DFT results

When the gas-phase reaction GeCl3(NEtMe) → GeCl3 + NEtMe is calculated with PBE0-D3(BJ) (remark: not checked against measurements), the bond dissociation enthalpy at 298 K is 283.1 kJ/mol and the reaction entropy at 298 K and 1 bar is 193 J/(mol K).
We ran ωB97M(2)//PBE0-D3(BJ) on the gas-phase reaction SrCp2 → SrCp + Cp (remark: not checked against measurements) and found that its bond dissociation enthalpy at 298 K is 372.9 kJ/mol.
When the gas-phase reaction Ti(OMe)3(OtBu) → Ti(OMe)3 + OtBu is calculated with CCSD(T)//PBE0-D3(BJ) (remark: not checked against measurements), the bond dissociation enthalpy at 298 K is 414.1 kJ/mol.
We ran r²SCAN-D4//PBE0-D3(BJ) on the gas-phase reaction SiCl3(OMe) → SiCl3 + OMe (remark: not checked against measurements) and found that its bond dissociation enthalpy at 298 K is 451.6 kJ/mol.
We ran PBE0-D3(BJ) on the gas-phase reaction Ge(OtBu)4 → Ge(OtBu)3 + OtBu (remark: not checked against measurements) and found that its bond dissociation enthalpy at 298 K is 370.8 kJ/mol and its reaction entropy at 298 K and 1 bar is 222 J/(mol K).
When the gas-phase reaction BEtCl2 → BEtCl + Cl is calculated with CCSD(T)//PBE0-D3(BJ) (remark: not checked against measurements), the bond dissociation enthalpy at 298 K is 502.9 kJ/mol.
When the gas-phase reaction In(NHMe)3 → In(NHMe)2 + NHMe is calculated with r²SCAN-D4//PBE0-D3(BJ) (remark: not checked against measurements), the bond dissociation enthalpy at 298 K is 221.8 kJ/mol.
We ran PBE0-D3(BJ) on the gas-phase reaction MoF5(SH) → MoF5 + SH (remark: not checked against measurements) and found that its bond dissociation enthalpy at 298 K is 128.7 kJ/mol and its reaction entropy at 298 K and 1 bar is 170 J/(mol K).
We ran CCSD(T)//PBE0-D3(BJ) on the gas-phase reaction Ti(vinyl)4 → Ti(vinyl)3 + vinyl (remark: not checked against measurements) and found that its bond dissociation enthalpy at 298 K is 257.3 kJ/mol.
When the gas-phase reaction Zr(NMe2)3(OH) → Zr(NMe2)3 + OH is calculated with PBE0-D3(BJ) (remark: not checked against measurements), the bond dissociation enthalpy at 298 K is 512.4 kJ/mol and the reaction entropy at 298 K and 1 bar is 122 J/(mol K).
We ran ωB97M-V//PBE0-D3(BJ) on the gas-phase reaction MoF2(OH)3 → MoF2(OH)2 + OH (remark: not checked against measurements) and found that its bond dissociation enthalpy at 298 K is 329.9 kJ/mol, its Gibbs energy of reaction at 298 K and 1 bar is 279 kJ/mol, its Gibbs energy of reaction at 500 K and 1 bar is 245 kJ/mol and its Gibbs energy of reaction at 700 K and 1 bar is 211 kJ/mol.
When the gas-phase reaction Cu(dmae) → Cu + dmae (dmae: 2-dimethylaminoethoxo) is calculated with r²SCAN-D4//PBE0-D3(BJ) (remark: not checked against measurements), the bond dissociation enthalpy at 298 K is 277.1 kJ/mol.